{"formula": "iron disilicide", "sg": "Cmce, No. 64", "case": "Br_Fe (site 1 of 2), 12.5% Br", "xc": "r²SCAN-L", "calculated energy of the lowest unoccupied state relative to the highest occupied state [eV]": 0.000}
{"formula": "Pd3In7", "sg": "Im-3m, No. 229", "case": "Ta_In (7-fold site), 1 in 28", "xc": "DFT-r2SCAN", "cell length a [angstrom]": 9.481, "average of the 7 shortest interatomic distances from the doping site [angstrom]": 2.874, "per-atom volume change ΔV/V_0 [%]": -0.593}
{"formula": "CsPbCl2Br (101) surface", "sg": "P4/mbm, No. 127", "case": "9.4 Å film", "xc": "DFT-PBEsol", "CBM depth below vacuum [eV]": 2.8}
{"formula": "Ti4CoBi2", "sg": "C2/c, No. 15", "case": "v_Co^0, 28-atom cell", "xc": "DFT-HSE06", "DOS within ~0.4 eV of E_F [states/eV per atom]": 0.604}
{"formula": "SrAgO2", "sg": "P4/mmm", "xc": "DFT-HSE06", "bulk elastic modulus [GPa]": 102}
{"formula": "YPd2Al", "sg": "P63/mmc, No. 194", "case": "Cd_Al, 1 in 8", "xc": "DFT-r2SCAN", "cell length a [angstrom]": 4.375, "length of lattice vector c [angstrom]": 9.112, "average of the 6 shortest interatomic distances from the doping site [angstrom]": 2.723, "per-atom volume change ΔV/V_0 [%]": 0.853}
{"formula": "LuBiO3 (100) surface", "sg": "Pnma, No. 62", "case": "6.1 Å film", "xc": "HISS+SOC", "calculated bandgap energy [eV]": 3.7}
{"formula": "Pd2Au4In3", "case": "(001) film, about 8 Å thick (on the ordered crystal's own axes), with Ag for the outermost In", "xc": "DFT-HSE06", "work function φ [eV]": 4.6}
{"formula": "CaCuGa2Sn", "sg": "C2", "xc": "DFT-r2SCAN", "cell length a [angstrom]": 6.053, "length of lattice vector b [angstrom]": 11.25, "length of lattice vector c [angstrom]": 4.270, "mass per unit volume [g/cm³]": 5.870, "average nearest-neighbor distance ⟨d_NN⟩ [angstrom]": 2.687, "mean nearest-neighbour (NN) distance of tin for a coordination number of 5 [angstrom]": 2.685}
{"formula": "YAu3Ga2", "sg": "P-1, No. 2", "case": "Ga_i^0, 24-atom cell, from the pure elements", "xc": "DFT-r2SCAN", "remark": "doubtful: it includes the strain energy of another functional's geometry", "defect formation energy [eV]": 1.0}
{"formula": "Y3NiZn2Al3", "sg": "P-62m, No. 189", "case": "He_i^0, 27-atom cell", "xc": "DFT-HSE06", "DOS within ~0.4 eV of E_F [states/eV per atom]": 0.432}
{"formula": "NiFe (100) surface", "sg": "P4/nmm, No. 129", "case": "4.9 Å film", "xc": "DFT-r2SCAN", "DOS within ~0.2 eV of E_F [states/eV per atom]": 0.952, "degree of spin polarisation around E_F [%]": -67.87, "largest on-site spin moment [Bohr magnetons]": 3.057}
{"formula": "HfTaN2", "sg": "P-3m1, No. 164", "case": "Zr_Hf, 1 in 9", "xc": "r²SCAN+SOC", "DOS within ~0.4 eV of E_F [states/eV per atom]": 0.410}
{"formula": "V4SiSb2", "sg": "I4/mcm", "case": "(101) surface, 10.5 Å film", "xc": "DFT-HSE06", "remark": "doubtful: it includes the strain energy of another functional's geometry", "surface energy σ [J/m²]": 1.6}
{"formula": "TaWS4", "sg": "Pmmn, No. 59", "xc": "rVV10", "DOS within ~0.4 eV of E_F [states/eV per atom]": 0.465, "G_H [GPa]": 32.24, "VRH Young's modulus [GPa]": 81.46, "polycrystalline Poisson's ratio ν (Hill average)": 0.264}
{"formula": "Sr2PdNiAs4 (010) surface", "sg": "Amm2, No. 38", "case": "11.1 Å film", "xc": "DFT-PBEsol", "surface energy σ [J/m²]": 0.9}